Computed values

PET-OMAD-S (machine-learned potential) gives B3 BeSe a mean atomic volume of 17 Å³/atom. TM predicts that TiZrBa₂O₆ [Fm-3m, cubic] has a mean atomic volume of 14 Å³/atom. DFT (PBEsol) gives YMoN3 [P21/m] a mean atomic volume of 15 Å³/atom. r2SCAN+D4 predicts that BiSeBr [P6₃mc, hexagonal] has a mean atomic volume of 32 Å³/atom.